Simulation summary

Task: estimate the HSE result for CuMg2Ni (No. 225).
Answer: elastic modulus C44 61.91 GPa and Poisson's ratio (Hill) 0.303

Q: What does TM give for Al4As5B (No. 160)?
A: The electron band mass is 0.12 m_e.

Q: What does rev-vdW-DF2 give for C3Ge5 (No. 160)?
A: The electronic DOS in a window of about ±0.2 eV centered on the Fermi energy is 0.160 states/eV per atom.

Q: What does PET-OMat-S (machine-learned potential) give for BeCu2SnTe4 (No. 82)?
A: The G_VRH is 23.06 GPa, the aggregate Young's modulus Y (VRH) is 59.79 GPa, the elastic modulus C11 is 68.32 GPa, the elastic modulus C12 is 38.46 GPa, the elastic modulus C13 is 39.44 GPa and the elastic modulus C33 is 68.84 GPa.

Q: What does HSE give for KS2Y (No. 166) (+1% equibiaxial strain in (11-20))?
A: The lowest zone-center optical phonon frequency (negative if imaginary) is 96.28 cm-1.

Q: What does r2SCAN+D3(BJ) give for As2F2O6Ti (No. 147)?
A: The E_form is -2.07 eV per atom.

Task: estimate the PET-MAD-S 1.6 (machine-learned potential) result for AgK5O2Po (No. 123).
Answer: volume 30.2 Å^3/atom

Q: What does PBEsol+DMFT give for Ba2CrO6Te (No. 225)?
A: The computed energy gap is 0.00 eV.

Task: estimate the GGA-PBEsol result for AgAu2In2Ni (No. 5).
Answer: avg. NN distance at the Ni site (12 neighbors) 2.925 Å

Task: estimate the LDA result for N6NbTa5 (No. 44) (remark: doubtful: it includes the strain energy of another functional's geometry).
Answer: E_form -1.57 eV per atom

Q: What does LDA give for Al3Ga3InN7 (No. 160)?
A: The m_h* (harmonic average over directions) is 0.626 m_e.

Task: estimate the GGA-PBEsol result for Ag2BeSnTe4 (No. 121) (+2.25% shear deformation between [100] and [001]).
Answer: lowest zone-center optical phonon frequency (negative if imaginary) 37.10 cm-1

Task: estimate the r2SCAN+D3(BJ) result for AsAu2O8PSr2 (No. 38).
Answer: volume 14.6 Å^3/atom

Q: What does r²SCAN give for MgZn5O6 (P-3m1) (at 12 GPa)?
A: The volume strain ε_V is -5.488 %.

Task: estimate the HSE result for ordered FrRb3Te1.5Se0.5 (No. 42).
Answer: electron band mass 0.31 m_e

Task: estimate the r²SCAN result for Rb2NiBr5 (I4mm).
Answer: magnetization M 0.12 Bohr magnetons per atom

Q: What does r²SCAN give for ordered In0.5Ga0.5Te (No. 166)?
A: The electronic DOS in a window of about ±0.2 eV centered on the Fermi energy is 0.424 states/eV per atom, the Fermi-surface average of v_F is 8.643 10⁵ m/s, the ħω_p (directional average) is 6.006 eV, the basal-plane Drude plasma energy ħω_p is 6.076 eV, the intraband plasma frequency ω_p (E ∥ c) is 5.865 eV and the orientationally averaged ρλ figure of merit is 13.55 10⁻¹⁶ Ω m².

Task: estimate the r2SCAN+D3(BJ) result for NaO3Zr (No. 12).
Answer: volume 13.1 Å^3/atom

Measurements on unstrained BaTiS3 (hexagonal, P63cm) find a band gap of 0.3 eV (approximate value).
Q: What does MS1 give for BaTiS3 (barium titanium sulfide) (No. 167) (same cell size and shape as BaHfS3)?
A: The computed energy gap is 0.50 eV.

Task: estimate the HSEsol result for CuLa2 (No. 140).
Answer: incompressibility 39 GPa

Task: estimate the G0W0+BSE result for BrCIP2Sr2 (No. 8).
Answer: exciton binding energy (lowest direct state) 0.934 eV and lowest dipole-allowed exciton energy 2.647 eV

Q: What does LAK give for ceria (CeO2) (Fm-3m) (+1.5% biaxial strain in the (111) plane, other dimensions held)?
A: The strain energy E_s is 6.154 meV per atom and the direction-averaged in-plane stress σ_ip (positive for tension) is 5.442 GPa.

Q: What does MACE-MPA-0 (machine-learned potential) give for Br2IIn (No. 194) (remark: doubtful: it relaxed to a cell whose proportions differ from the given one's by over 8%)?
A: The volume is 52.7 Å^3/atom.

Q: What does LDA give for MgTe6Zn5 (No. 162)?
A: The electronic DOS in a window of about ±0.4 eV centered on the Fermi energy is 0.326 states/eV per atom.

Q: What does LDA+SOC give for TaSe2 (R-3m) (+3% biaxial strain in the (0001) plane)?
A: The electronic DOS in a window of about ±0.2 eV centered on the Fermi energy is 0.671 states/eV per atom and the Fermi-surface average of v_F is 4.098 10⁵ m/s.

Task: estimate the r²SCAN result for IrPS (No. 198).
Answer: lowest zone-center optical phonon frequency (negative if imaginary) 139.2 cm-1, relative permittivity ε_r (electronic contribution, averaged over directions) 13.01, mean long-wavelength refractive index 3.607 and optical birefringence (extraordinary minus ordinary) 0.000

Task: estimate the r2SCAN+D3(BJ) result for Ti3SSe3Te2 (P3m1).
Answer: E_form -1.19 eV per atom

Task: estimate the BEEF-vdW result for Ca2S3O3 (C2).
Answer: m_h* (harmonic average over directions) 0.823 m_e and Γ-point frequency of the computational cell's topmost phonon branch 741.6 cm-1

Task: estimate the LDA result for Sc3Sb2S (P-3m1).
Answer: volume 21.1 Å^3/atom

Q: What does HSE give for Al4CoCuIr2 (No. 21) (remark: without LO-TO splitting)?
A: The maximum zone-center phonon frequency (no LO-TO splitting) is 497 cm-1.

Q: What does GGA-PBEsol give for AsCuSSi (No. 160)?
A: The volume is 18.7 Å^3/atom.

Q: What does r²SCAN give for AsRhTe (No. 29)?
A: The E_form is -0.56 eV per atom.